When KPS2 (P-3m1) is calculated with revPBE0, the calculated band-gap energy is 1.64 eV. When PbGeTe4 (I422) (+1% biaxial strain in the (001) plane) is calculated with DFT-PBEsol, the calculated band-gap energy is 0.00 eV. We ran DFT-PBEsol on CoNiTe2O2 (P4mm) (+2.4% biaxial strain in the (001) plane) and found that its calculated band-gap energy is 0.00 eV. We ran GW (G₀W₀@r²SCAN) on yttrium scandate (YScO3) (P21/m) (on the lattice of LaScO3) and found that its calculated band-gap energy is 4.97 eV. Experimentally, YScO3 (amorphous) has a band gap of 6.0 eV (film). When PtTeSe4 (C2/m) is calculated with TASK, the calculated band-gap energy is 0.32 eV. When ReNiB2 (Amm2) is calculated with r²SCAN+rVV10, the calculated band-gap energy is 0.00 eV. When SrNiSeO6 (P312) (on the lattice of SrNiTeO6) is calculated with DFT-PBEsol, the calculated band-gap energy is 0.89 eV. We ran DFT-HSE06 on ScGaAl2N4 (P4mm) (at 2 GPa) and found that its calculated band-gap energy is 1.88 eV. When MgAl2Se4 (I-4) is calculated with DFT-HSE06, the calculated band-gap energy is 3.73 eV. When TiRhAu (C2/c) is calculated with HISS, the calculated band-gap energy is 0.00 eV. When InGaP2 (P3m1) (-0.75% uniaxial strain along [1-100]) is calculated with DFT-HSE06, the calculated band-gap energy is 1.48 eV. Experimentally, unstrained InGaP2 (phase not stated) has a band gap of 1.8 eV. When lithium indium telluride (LiInTe2) (P-3m1) (+1.5% uniaxial strain along [11-20]) is calculated with QSGW, the calculated band-gap energy is 1.02 eV. Experiment gives unstrained LiInTe2 (tetragonal, I-42d) a band gap of 1.5 eV (direct).